Q: What does DFT (r2SCAN) give for Sr<sub>2</sub>GeN<sub>2</sub> (110) (space group Cmce, #64) (4.8 Å film)?
A: The calculated band-gap energy is 1.2 eV.

Task: estimate the hybrid DFT (HSE06) result for EuGa (001) (space group C2/m, #12) (15.7 Å film).
Answer: density of states within about 0.2 eV of the Fermi energy 0.492 states/eV per atom, near-E<sub>F</sub> spin polarization 2.44 % and largest on-site spin moment 7.039 Bohr magnetons

Task: estimate the DFT (r2SCAN) result for the (10-11) surface of Ti7Co6 (space group R-3m) (8.3 Å film).
Answer: surface energy 2.7 J m⁻²

Q: What does TASK give for Ca<sub>2</sub>SnSe<sub>4</sub> (010) (space group Pbam, #55) (11.7 Å film)?
A: The conduction band minimum below the vacuum level is 4.0 eV.